Computed values

According to r2SCAN with HSE06 band edges, a C_O center in Al1 C1 O1 Sc1 (P63mc) (remark: further charges may be stable) has a zero-phonon line for electron capture in charge state -1 of 1.24 eV, a relaxation energy for electron capture in charge state -1 of 0.41 eV, an average phonon energy ⟨ħω⟩ for electron trapping at a defect of charge -1 of 64 meV, a lower bound on the HR factor for electron capture at charge -1 of 6.4, a classical ΔE_b for nonradiative electron capture at charge -1 of 0.41 eV and a PL peak position for radiative electron capture by the -1 charge state of 0.83 eV.
At the r2SCAN level, F7 K1 Sc2 (Cmmm) shows a convex hull distance ΔE_hull of 0.0 meV atom⁻¹, an E_coh per atom of 5.57 eV/atom and a ρ_calc of 3.11 g/cm3.
According to r2SCAN, a dilute Sr impurity in Co7 Ni1 Si16 (Fm-3m) (remark: it replaces Si; with a chemical potential of -0.25 eV for the replaced atom) has a solution enthalpy referenced to the pure solute element of 4.56 eV.
According to HSE06, a (001) slab of Ba1 Ca1 Sn1 (Pnma) (Ba termination above Sn, from the bulk band edges) has an E_vac − E_VBM of 2.5 eV.
At the r2SCAN with HSE06 band edges level, interstitial Mg in MgSe2O5 (Pbcn) (in the growth that favours it most) (remark: further charges may be stable) shows an E_f(q = +2, E_F = E_VBM) of -0.39 eV, an E_f(q = +1, E_F = E_VBM) of 1.58 eV and an E_f(q = 0, E_F = E_VBM) of 3.62 eV.
At the r2SCAN level, a Vac_V⁰ center in Al2 Ni3 V1 (P4/mmm) (V-rich conditions) (remark: ends as Ni on V's site beside a vacancy of Ni) shows an unrelaxed defect formation energy of 2.48 eV and a total moment difference (final − initial) of 2.8 μB.
According to r2SCAN with HSE06 band edges, a Li_Mg center in Ba1 C4 Mg3 O12 (R32) (remark: further charges may be stable) has a full width at half maximum of the emission band at 300 K for electron capture at charge 0 of 0.91 eV.
At the HSE06 level, a N_S center in Cu2 Ge1 S4 Sr1 (P3221) (crystallographic site 6c, frac. coords. [0.1, 0.77, 0.5]) shows an ε(−1/0) − E_v of 0.50 eV and an E_c − ε(−1/0) of 1.89 eV.
According to r2SCAN with HSE06 band edges, a V_O center in O20 Sn7 Ti3 (Cmmm) (8o site at fractional coordinates 0.2, 0, 0.3, growth conditions minimizing the defect's formation energy) (remark: further charges may be stable) has a defect formation energy E^f for a mid-gap Fermi level of 0.54 eV.
At the r2SCAN with HSE06 band edges level, a Mo_i center in La2 Mo1 O6 (I41/acd) (Δμ at the growth limit of lowest defect ΔH_f) shows an E_f(q = -1, E_F = E_VBM) of 6.67 eV.
At the r2SCAN+U level, the (10-1) surface of CoB2S4O16 (P21/c) (ending in O (out of 3 O) over O, S, half a plane of O, O, S, BO, 2 O (out of 3 O) and Co) shows an E_surf of 0.5 J m⁻².
According to r2SCAN, a (10-1) slab of N6 Sc5 Ti1 (C2/m) (N6 Sc5 Ti1 termination above N6 Sc5 Ti1) has an E_surf of 1.4 J m⁻².